An N atom (bonded to 6 Ti at 2.07 to 2.42 Å; 2.2 Å into the electrode from the electrode's outer plane) in a stack of TiN(001)/a-Al₂O₃/TiN(001) stack with 5.2 extra O atoms per nm² was studied in r2SCAN ΔSCF (remark: atoms' shifts narrowly missed their lab check; one small model of the interface; the stack has a lower, rebuilt form), where its core-level N 1s binding energy (from the Fermi level, calibrated to one measured line) equals 396.91 eV and its core-level N 1s binding-energy shift (relative to the mean line inside the electrode) equals -0.38 eV.
As_Si–Ge_Si in quartz (SiO₂) (space group P3₂21) (q = 0, S = 1/2, approximately C1 symmetry) was studied in PBEsol on HSE06 geometries (remark: this charge is never the stable one), where its net spin on all the As atoms equals 0.34 electrons, its net spin on all the Ge atoms equals 0.00 electrons, its net spin on all the O atoms equals 0.64 electrons and its net spin on all the Si atoms equals 0.01 electrons.
Within CCSD(T)//ωB97X-D3(BJ), the gas-phase dissociative ionization e⁻ + SiF2(OMe) → SiF2 + OCH3⁺ (rearranged) + 2 e⁻ (remark: not checked against measurements) is found to have a thermochemical threshold energy at 0 K of 10.02 eV.
CH3OH adsorbed on Ru/Si-terminated CsCl-type RuSi(110) was studied in optB88-vdW//rev-vdW-DF2 (remark: the same calculation in rev-vdW-DF2 missed its lab check), where its adsorption energy (negative if bound) equals -0.61 eV and its formation energy (against CH4(g), H2O(g) and H2(g)) equals 0.54 eV.
gaseous ScF3 (name: scandium trifluoride) was studied in ωB97X-D3(BJ), where its harmonic wavenumber (mode 1 of 6 in ascending order) equals 95 cm-1, its harmonic wavenumber (mode 2 of 6 in ascending order) equals 162 cm-1, its harmonic wavenumber (mode 3 of 6 in ascending order) equals 165 cm-1, its harmonic wavenumber (mode 4 of 6 in ascending order) equals 626 cm-1, its harmonic wavenumber (mode 5 of 6 in ascending order) equals 721 cm-1 and its harmonic wavenumber (mode 6 of 6 in ascending order) equals 722 cm-1.
the gas-phase ion-pair formation e⁻ + SiHMeCl2 → SiHCl2⁻ + CH3⁺ + e⁻ was studied in B2GP-PLYP-D3(BJ)//ωB97X-D3(BJ) (remark: not checked against measurements), where its thermochemical threshold energy at 0 K equals 11.40 eV.
The reaction N-H* + CoCp2 → N-Co(C5H5)* + CpH (first ligand exchange) on β-Si₃N₄(0001) terminated with 6.0 NH₂ and 6.0 NH groups per nm² (cell cross-section 1.50 nm² parallel to the surface) was studied in transition-state theory on rev-vdW-DF2//r2SCAN+rVV10 (remark: r2SCAN+rVV10 missed its lab check on barriers; a spin crossing wasn't calculated), where its log10 of the rate constant of crossing the barrier in s⁻¹ (from the adsorbed state, 100 °C) equals -13.1, its log10 of the rate constant of crossing the barrier in s⁻¹ (from the adsorbed state, 200 °C) equals -7.7, its log10 of the rate constant of crossing the barrier in s⁻¹ (from the adsorbed state, 300 °C) equals -4.2 and its log10 of the rate constant of crossing the barrier in s⁻¹ (from the adsorbed state, 400 °C) equals -1.8.
The point defect Y_B in zinc-blende BN (charge state q = 0) was studied in HSE06 (partly with r2SCAN force constants) + T-matrix (remark: not checked against measurements; from a small supercell, whose images affect the defect strongly), where its resonant phonon-scattering frequency equals 4.4 THz.
Within RPBE ΔSCF on r2SCAN+rVV10 geometries, a surface O atom (bonded to 3 Ru, and to Mo of the adsorbate; 0.1 Å above the adsorbate-free surface's top heavy atom) beside intact adsorbed Mo(NMe2)4 on O-precovered Ru(0001) (0.25 ML, hcp sites, 2×2) (surface concentration Γ = 0.99 nm⁻²) (remark: its lab check passed, but had no case like this; partly dissociated, with a bond stretched by over 18%) is found to have a core-level O 1s binding energy (from the Fermi level, calibrated to one measured line) of 530.63 eV.
The point defect Ag_Rh in Rh (space group Fm3̄m) was studied in r2SCAN (remark: the same calculation in PBEsol missed its lab check), where its isotropic principal value of the elastic dipole (positive if it expands the crystal) equals 5.5 eV.
the gas-phase ion-pair formation e⁻ + Ir(NMe2)3 → Ir(NMe2)2⁺ + NMe2⁻ + e⁻ was studied in B2GP-PLYP-D3(BJ)//ωB97X-D3(BJ) (remark: not checked against measurements; a ground state's spin is unsure), where its thermochemical threshold energy at 0 K equals 9.84 eV.
Within HSE06 on r2SCAN geometries, an In atom (bonded to 6 O; 3.04 Å from the defect) at interstitial H (charge +1; as a hydroxyl; nearest metals Zn at 2.3 Å, In at 2.6 Å, In at 2.7 Å, In at 2.8 Å and In at 2.8 Å) in a-InZnO (In:Zn = 2:1) (remark: such values missed their lab check, which had only other elements; a learned potential made the glass) is found to have a quadrupole coupling C_Q of ¹¹⁵In of -190 MHz.
Within r2SCAN, calcium-doped wurtzite ZnO (25% of cation sites) ((0001) film, -1% epitaxial strain, one Zn₃₆Ca₁₂O₄₈ SQS supercell, single-domain state) (remark: not checked against measurements) is found to have an elastic constant C11 of 171 GPa, an elastic constant C12 of 113 GPa, an elastic constant C13 of 102 GPa, an elastic constant C33 of 149 GPa and an elastic constant C44 of 32 GPa.
Within r2SCAN on HSE06 geometries, the point defect Feᵢ in 4H-SiC (4H polytype, charge 0, spin 1, about C3v symmetry, nucleus: Si with 4 C at 1.81 to 1.89 Å, 3.86 Å from the atom with the most spin, mean of 3 alike) is found to have a net spin on the atom (in its Voronoi cell) of 0.004 electrons.
surface decomposition of CHOH* to HCO* + H* on the Si termination of CoSi₂(111) was studied in harmonic transition-state theory on rev-vdW-DF2 (remark: this method missed its lab check on barriers), where its log10 of the forward rate constant in s⁻¹ (200 °C) equals 8.0, its log10 of the forward rate constant in s⁻¹ (300 °C) equals 8.9, its log10 of the forward rate constant in s⁻¹ (400 °C) equals 9.5 and its log10 of the backward rate constant in s⁻¹ (300 °C, per site at unit coverages) equals 4.0.
Within LDA, tetragonal (P42/nmc) ZrO2 with Gd on 3.12% of the cation sites, Ga on 3.12% of the cation sites and compensating vacancies on 1.56% of the O sites (stress-free, one quasi-random Zr30GdGaO63 cell) (remark: the same calculation in r2SCAN+rVV10 missed its lab check) is found to have a mean static permittivity (at fixed strain) of 36.3, a lowest principal static permittivity (at fixed strain) of 22.0, a middle principal static permittivity (at fixed strain) of 42.8 and a highest principal static permittivity (at fixed strain) of 44.2.